* H$_2$SO$_4$-induced splitting of MoO$_2$(OH)-OMoO$_2$OH (MoO$_3$ model cluster) at its Mo–O bond under aqueous conditions, extra explicit H2O: 3, etchant: 1 mol/L, preassociated, pathway: metal binds incoming ligand first: r²SCAN-D4/SMD//B3LYP-D4 (remark: this method missed its lab check; the change with temperature is unreliable; rough, as its top isn't a saddle; the metal has fewer neighbors than in many solids, so may react far more easily than its film; the metal may hold too few waters; ωB97M-V's barriers on metals are below measured ones; forms with a further bridge, which can be much lower, were left out) log10 of the Eyring rate constant per bond (s⁻¹) at 80 °C and 1 M preassociated etchant 6.4, log10 of the Eyring rate constant per bond (s⁻¹) at 160 °C and 1 M preassociated etchant 5.3
* aqueous cleavage of the Si-Ge bond of Si(OSiH3)2(GeH3)-GeH3 (a cluster model of SiGe under its native oxide) by HF, 3 additional explicit H₂O, etchant at 1 mol L⁻¹, associative reaction path: LC-ωPBE-D3(BJ)/SMD//B3LYP-D4 (remark: this method missed its lab check; the change with temperature is unreliable; ωB97M-V's barriers for Ge and SiGe are far above those from measured etch rates) per-bond log10 TST rate (rate in s⁻¹) for 1 M etchant at T = 80 °C -0.1
* the aqueous oxidation of the Si-H bond of Si(OH)-H on an edge of a ten-atom cage cut from silicon and capped with H, as on a (100) face (a cluster model of silicon) by H2O2, 3 further explicit waters, etchant at 1 mol/L, multistep oxidation: LC-ωPBE-D3(BJ)/SMD//B3LYP-D4 (remark: this method missed its lab check; the change with temperature is unreliable) per-bond log10 TST rate (rate in s⁻¹) for 1 M etchant at T = 80 °C -9.5
* reaction of H$_2$PO$_4$⁻ with the SiGe oxide model cluster Ge(OH)$_3$-OSiH$_3$ in water that breaks the Ge–O bond, 3 additional explicit H₂O, etchant at 1 mol L⁻¹, associative reaction path: PBE0-D3(BJ)/SMD//B3LYP-D4 (remark: this method missed its lab check; the change with temperature is unreliable) per-bond log10 TST rate (rate in s⁻¹) for 1 M etchant at T = 80 °C 6.7, per-bond log10 TST rate (rate in s⁻¹) for 1 M etchant at T = 160 °C 5.9
* Si–O bond cleavage in Si(CH$_3$)$_3$-OSi(OH)$_3$ (silylated oxide or low-k film cluster model) by HF$_2$⁻ in aqueous solution, 3 additional explicit H₂O, etchant at 1 mol L⁻¹, associative reaction path: PBE0-D3(BJ)/SMD//B3LYP-D4 (remark: this method missed its lab check; the change with temperature is unreliable) per-bond log10 TST rate (rate in s⁻¹) for 1 M etchant at T = 80 °C -2.3
* the aqueous cleavage of the Si-Si bond of SiH2(OH)-SiH2F (a cluster model of silicon) by water, 3 further explicit waters, in pure water, associative path: r²SCAN-D4/SMD//B3LYP-D4 (remark: this method missed its lab check; the change with temperature is unreliable) log10 of the Eyring rate constant per bond (s⁻¹) in pure water at 80 °C -3.1, log10 of the Eyring rate constant per bond (s⁻¹) in pure water at 160 °C -1.8
* aqueous cleavage of the Si-N bond of Si(OSi(OH)3)(OH)2-NHSiH3 (a cluster model of nitride with silica on it) by HF with H3O⁺, 3 additional explicit water molecules, 1 M preassociated etchant, associative pathway: r²SCAN-D4/SMD//B3LYP-D4 (remark: this method missed its lab check; the change with temperature is unreliable; ωB97M-V's Si-N barriers are far below those from measured etch rates) log10 of the Eyring rate constant per bond (s⁻¹) at 80 °C and 1 M preassociated etchant 7.6
* aqueous-phase reaction of H$_3$PO$_4$ with the cyclic silicon nitride cluster Si(OH)$_2$NH(SiH$_2$NH)$_3$ that breaks the Si–N bond of Si(OH)$_2$-NH, 3 additional explicit H₂O, etchant at 1 mol L⁻¹, associative reaction path: r²SCAN-D4/SMD//B3LYP-D4 (remark: this method missed its lab check; the change with temperature is unreliable; ωB97M-V's Si-N barriers are far below those from measured etch rates) per-bond log10 TST rate (rate in s⁻¹) for 1 M etchant at T = 80 °C 6.0, per-bond log10 TST rate (rate in s⁻¹) for 1 M etchant at T = 160 °C 5.2
* hydrolytic cleavage of the silicon–carbon bond in Si(CH$_2$SiH$_3$)$_2$(OH)-CH$_2$SiH$_3$ (a molecular model for SiC or SiCO) by liquid water, neat H₂O, direct path not via an adduct, 3 added explicit H₂O: LC-ωPBE-D3(BJ)/SMD//B3LYP-D4 (remark: this method missed its lab check; the change with temperature is unreliable) log10 of the Eyring rate constant per bond (s⁻¹) in pure water at 80 °C -16.9, log10 of the Eyring rate constant per bond (s⁻¹) in pure water at 160 °C -12.8
* water-induced Si–H scission in Si(OH)$_2$F-H under aqueous conditions, associative mechanism, in pure water, 3 extra water molecules treated explicitly: LC-ωPBE-D3(BJ)/SMD//B3LYP-D4 (remark: this method missed its lab check; the change with temperature is unreliable) log10 of the Eyring rate constant per bond (s⁻¹) in pure water at 80 °C -1.2, log10 of the Eyring rate constant per bond (s⁻¹) in pure water at 160 °C -0.2
* Si-Si bond cleavage by aqueous OH⁻ in the Si(OSiH$_3$)(SiH$_3$)$_2$-SiH$_3$ cluster model of silicon beneath its native oxide, 3 additional explicit H₂O, etchant at 1 mol L⁻¹, associative reaction path: LC-ωPBE-D3(BJ)/SMD//B3LYP-D4 (remark: this method missed its lab check; the change with temperature is unreliable; rough, as its top isn't a saddle) per-bond log10 TST rate (rate in s⁻¹) for 1 M etchant at T = 80 °C 3.5
* the aqueous cleavage of the Ge-Ge bond of GeH2(GeH3)-GeH3 (a cluster model of germanium) by water, 3 further explicit waters, in pure water, direct path with no adduct: PBE0-D3(BJ)/SMD//B3LYP-D4 (remark: this method missed its lab check; the change with temperature is unreliable; rough, as its top isn't a saddle; ωB97M-V's barriers for Ge and SiGe are far above those from measured etch rates) log10 of the Eyring rate constant per bond (s⁻¹) in pure water at 80 °C -13.8, log10 of the Eyring rate constant per bond (s⁻¹) in pure water at 160 °C -10.2